DFT results

W(110) (clean surface), dichlorobis(cyclopentadienyl)hafnium adsorbed on a full inhibitor layer of (dimethylamino)trimethylsilane (bound by SiMe3(NMe2) → SiC5H14N* + ½ H2; 2.0 per nm²), less one molecule per cell,, 1.48 nm² cell, gas at 10 Pa by transition-state theory on r2SCAN+rVV10 (remark: not checked against measurements; with estimated vibrations) → log10 of the equilibrium fractional coverage of the molecular (non-dissociated) precursor state at 250 °C, ignoring its reactions 0.0
a-SiO2 (4.1 OH/nm²), tricarbonyl(1,3-cyclohexadiene)ruthenium adsorbed on a full inhibitor layer of trimethoxy(propyl)silane (bound by Si(nPr)(OMe)3 + H* → SiC5H13O2* + CH4O; 2.8 per nm²), 1.45 nm² cell, gas at 10 Pa by transition-state theory on rev-vdW-DF2//r2SCAN+rVV10 (remark: not checked against measurements; one patch of a glass that a learned potential made; the slab has a lower form; with estimated vibrations) → log10 of the equilibrium fractional coverage of the molecular (non-dissociated) precursor state at 250 °C, ignoring its reactions -9.9
Ru(0001) (clean surface), phenol adsorbed, 1.01 nm² cell, gas at 10 Pa by transition-state theory on r2SCAN+rVV10 → log10 of the equilibrium fractional coverage of the molecular (non-dissociated) precursor state at 250 °C, ignoring its reactions 0.0
a-Si3N4 with 4.3 NH2/nm² and 4.3 NH/nm², HfCl4 adsorbed on a full inhibitor layer of benzotriazole (bound by benzotriazole + NH2* → C6H4N3* + NH3; 3.4 per nm²), 1.16 nm² cell, gas at 10 Pa by transition-state theory on r2SCAN+rVV10 (remark: not checked against measurements; one patch of a glass that a learned potential made; the slab has a lower form; with estimated vibrations) → log10 of the equilibrium fractional coverage of the molecular (non-dissociated) precursor state at 250 °C, ignoring its reactions -7.1
a-Al2O3 (7.2 OH/nm²), (benzene)(1,3-cyclohexadiene)ruthenium adsorbed, 1.11 nm² cell, gas at 10 Pa by transition-state theory on optB88-vdW//r2SCAN+rVV10 (remark: not checked against measurements; includes a surface proton's move; one patch of a glass that a learned potential made; the slab has a lower form) → log10 of the equilibrium fractional coverage of the molecular (non-dissociated) precursor state at 250 °C, ignoring its reactions -3.9
amorphous HfO2 with 6.7 OH per nm², dichlorobis(cyclopentadienyl)hafnium adsorbed on a full inhibitor layer of butanethiol (bound by BuSH + OH* → C4H9S* + H2O; 3.3 per nm²), 1.19 nm² cell, gas at 10 Pa by transition-state theory on HSE06-D3(BJ)//r2SCAN+rVV10 (remark: not checked against measurements; one patch of a glass that a learned potential made; with estimated vibrations) → log10 of the equilibrium fractional coverage of the molecular (non-dissociated) precursor state at 250 °C, ignoring its reactions -5.9